{"formula": "rhombohedral Ag2Br6GeSn", "sg": "R3", "xc": "r2SCAN+rVV10", "m* of holes parallel to the (001) plane [m_0]": 0.99, "hole effective mass along c [m_0]": 0.73}
{"formula": "monoclinic Pt8VW2", "sg": "C2/m", "xc": "r2SCAN", "unsigned on-site spin magnetic moment (V, w/ SOC) [μB]": 1.47}
{"formula": "Fe2Ni2Ir5", "sg": "C2/m", "xc": "r2SCAN", "enthalpy of formation [eV/atom]": 0.0}
{"formula": "tetragonal N2PtY2", "sg": "I4/mmm", "xc": "r2SCAN", "Y 4d projected DOS at the Fermi level (states/eV per Y atom)": 0.033, "Pt 5d projected DOS at the Fermi level (states/eV per Pt atom)": 0.048, "N 2p projected DOS at the Fermi level (states/eV per N atom)": 0.048}
{"formula": "monoclinic GeIn2Sr8", "sg": "C2/m", "xc": "r2SCAN", "C11 [GPa]": 32.7, "C12 [GPa]": 13.4, "C13 [GPa]": 11.0, "C22 [GPa]": 44.4, "C23 [GPa]": 14.0, "C33 [GPa]": 37.6}
{"formula": "orthorhombic NiScSe3Sr", "sg": "Cmcm", "xc": "r2SCAN", "maximum integrated spin magnetization within an atomic sphere [μB]": 0.83}
{"formula": "tetragonal Al2LaNiRh", "sg": "P4/nmm", "xc": "r2SCAN", "absorption cross section per particle volume (C_abs/V) for a small sphere immersed in water, 400 to 700 nm [μm²/μm³]": 19, "absorption cross section per particle volume (C_abs/V) for a small sphere immersed in water, 700 to 1350 nm [μm²/μm³]": 5.4}
{"formula": "monoclinic BiGeLa4S2", "sg": "P2/m", "xc": "r2SCAN+rVV10", "La 5d projected DOS at the Fermi level (states/eV per La atom)": 0.44, "La 4f projected DOS at the Fermi level (states/eV per La atom)": 0.071, "Ge 4s projected DOS at the Fermi level (states/eV per Ge atom)": 0.001, "Ge 4p projected DOS at the Fermi level (states/eV per Ge atom)": 0.15, "Bi 6s projected DOS at the Fermi level (states/eV per Bi atom)": 0.001, "Bi 6p projected DOS at the Fermi level (states/eV per Bi atom)": 0.098}
{"formula": "monoclinic F5InLiRb", "sg": "C2/c", "xc": "r2SCAN", "size of the Li NMR quadrupolar coupling C_Q [MHz]": 0.021, "highest-frequency Li NQR line [MHz]": 0.012, "EFG tensor eigenvalue V_zz for In [×10²¹ V/m²]": 5.48, "η_Q(In)": 0.68, "size of the In NMR quadrupolar coupling C_Q [MHz]": 102, "highest-frequency In NQR line [MHz]": 16.4}
{"formula": "triclinic C20H26CdN4O12S2", "sg": "P-1", "xc": "r2SCAN+rVV10", "density of states effective mass for electrons [m_0]": 13, "300 K effective density of conduction-band states N_C [cm^-3]": 1.2e+21, "CB1–CB2 separation [eV]": 0.52, "valence-band hole effective mass [m_0]": 20, "DOS effective mass m*_DOS (holes) [m_0]": 10, "effective density of states in the valence band at 300 K [cm^-3]": 8.4e+20}
{"formula": "orthorhombic Al9Ir3Sr2", "sg": "Cmcm", "xc": "r2SCAN", "interband ε_2 at 3 eV": 18, "interband ε_2 at 5 eV": 8.9}
{"formula": "monoclinic Bi2MgO6Rh", "sg": "P2_1/c", "xc": "r2SCAN", "resistivity × MFP, worst axis [×10⁻¹⁶ Ω m²]": 95.9, "current spin polarization [%]": -99}
{"formula": "monoclinic Cl2O16Rb4U5", "sg": "P2_1/c", "xc": "r2SCAN shifted to the HSE06 gap+SOC", "RI at 589 nm (vibration direction 22° from a)": 1.90, "principal refractive index at 589 nm (axis inclined 48° to c)": 1.91, "RI at 589 nm (along b)": 1.92}
{"formula": "trigonal GaPt2Se3", "sg": "P-3m1", "xc": "r2SCAN+rVV10", "Pt 5d projected DOS at the Fermi level (states/eV per Pt atom)": 0.17, "Ga 4s projected DOS at the Fermi level (states/eV per Ga atom)": 0.078, "Ga 4p projected DOS at the Fermi level (states/eV per Ga atom)": 0.30, "Se 4p projected DOS at the Fermi level (states/eV per Se atom)": 0.14}
{"formula": "monoclinic Ca2O6RuY", "sg": "P2_1/c", "xc": "r2SCAN", "CBM effective mass [m_0]": 1.20}
{"formula": "orthorhombic CsCuS2TeZr", "sg": "Cmcm", "xc": "r2SCAN+rVV10", "nearest-neighbour Cu–S distance [angstrom]": 2.27, "nearest-neighbour Cu–Te distance [angstrom]": 2.59, "nearest-neighbour Zr–S distance [angstrom]": 2.60, "nearest-neighbour Cs–S distance [angstrom]": 3.45}